Calculated properties

Formula, Space group, System, Functional, Remark, Result
BiPTe3, R3m, -, TASK, doubtful, hole effective mass (harmonic mean over directions) 0.250 m_e
Ag2CuAl3, P3m1, -, r2SCAN-L, doubtful, DOS within ~0.2 eV of E_F 0.261 states/eV per atom
ZnAl4As4S, R3m, (0001) plane strained biaxially by -3.6%, M05, -, calculated E_gap 2.83 eV
Mg3SSeTe, Imm2, -, MACE-MPA-0 (machine-learned potential), -, G_H 17.21 GPa; E_Hill 45.97 GPa; Poisson's ratio (Voigt–Reuss–Hill average) 0.336; v_L (polycrystal) 4.757 km s⁻¹; polycrystalline transverse sound velocity 2.366 km s⁻¹; Θ_D (elastic) 260.2 K
Nb6Cr5Ni, Immm, -2.4% [001] uniaxial strain, DFT (r2SCAN), -, mean atomic volume 14.6 A^3/atom
Mn2Ni5Co, P3m1, -, MEAM (force field), -, bulk elastic modulus 176 GPa
Co5AgCu, I4mm, -, PET-OMat-S (machine-learned potential), -, G_H 63.84 GPa; E_Hill 168.5 GPa; C11 272.2 GPa; C12 70.97 GPa; C13 134.4 GPa; C33 181.5 GPa
LuCu3P2, P-3m1, -, DFT (r2SCAN), -, mean atomic volume 14.4 A^3/atom